crystal & space group & method & result \\
\hline
Li$_{3}$Tl$_{3}$MgBr$_{8}$ & R-3m & r²SCAN+rVV10 & ⟨q$_{Bader}$⟩(Li) 0.91 e; ⟨q$_{Bader}$⟩(Tl) 0.67 e; ⟨q$_{Bader}$⟩(Mg) 1.72 e; ⟨q$_{Bader}$⟩(Br) -0.81 e \\
Sr8Ga2Ge & C2/m & r²SCAN & ⟨q$_{Bader}$⟩(Sr) 1.06 e; ⟨q$_{Bader}$⟩(Ga) -2.83 e; ⟨q$_{Bader}$⟩(Ge) -2.82 e \\
Nb$_{3}$Mn$_{7}$FeIn & P3m1 & r²SCAN & ⟨q$_{Bader}$⟩(Nb) 0.72 e; ⟨q$_{Bader}$⟩(Mn) -0.21 e; ⟨q$_{Bader}$⟩(Fe) -0.61 e; ⟨q$_{Bader}$⟩(In) -0.12 e \\
Ta$_{3}$Mo & P2$_{1}$/m & r²SCAN & ⟨q$_{Bader}$⟩(Ta) 0.22 e; ⟨q$_{Bader}$⟩(Mo) -0.66 e \\
LiPbUS$_{4}$ & Imma & r²SCAN & ⟨q$_{Bader}$⟩(Li) 0.91 e; ⟨q$_{Bader}$⟩(Pb) 1.15 e; ⟨q$_{Bader}$⟩(U) 2.19 e; ⟨q$_{Bader}$⟩(S) -1.06 e \\
Pd3PtIn4 & R3 & r²SCAN & ⟨q$_{Bader}$⟩(Pd) -0.54 e; ⟨q$_{Bader}$⟩(Pt) -0.97 e; ⟨q$_{Bader}$⟩(In) 0.65 e \\
Pt$_{2}$RhIn & I4/mmm & r²SCAN & ⟨q$_{Bader}$⟩(Pt) -0.50 e; ⟨q$_{Bader}$⟩(Rh) -0.03 e; ⟨q$_{Bader}$⟩(In) 1.02 e \\
La$_{2}$MnAgN & P4/mmm & r²SCAN & ⟨q$_{Bader}$⟩(La) 1.40 e; ⟨q$_{Bader}$⟩(Mn) 0.23 e; ⟨q$_{Bader}$⟩(Ag) -1.29 e; ⟨q$_{Bader}$⟩(N) -1.74 e \\
Zr$_{5}$CuPb$_{3}$ & P6$_{3}$/mcm & r²SCAN & ⟨q$_{Bader}$⟩(Zr) 1.18 e; ⟨q$_{Bader}$⟩(Cu) -1.29 e; ⟨q$_{Bader}$⟩(Pb) -1.54 e \\
K$_{2}$Mn$_{2}$(P$_{2}$O$_{7}$)F$_{2}$ & Pbcn & r²SCAN+U & ⟨q$_{Bader}$⟩(K) 0.90 e; ⟨q$_{Bader}$⟩(Mn) 1.62 e; ⟨q$_{Bader}$⟩(P) 3.85 e; ⟨q$_{Bader}$⟩(O) -1.58 e; ⟨q$_{Bader}$⟩(F) -0.84 e \\
V$_{4}$Cr$_{2}$Zn$_{3}$C$_{3}$ & C2/c & r²SCAN & ⟨q$_{Bader}$⟩(V) 1.22 e; ⟨q$_{Bader}$⟩(Cr) 0.87 e; ⟨q$_{Bader}$⟩(Zn) -0.48 e; ⟨q$_{Bader}$⟩(C) -1.73 e \\
PtC$_{8}$H$_{12}$S$_{4}$ & P-1 & r²SCAN+rVV10 & ⟨q$_{Bader}$⟩(Pt) 0.26 e; ⟨q$_{Bader}$⟩(C) -0.11 e; ⟨q$_{Bader}$⟩(H) 0.05 e; ⟨q$_{Bader}$⟩(S) 0.02 e \\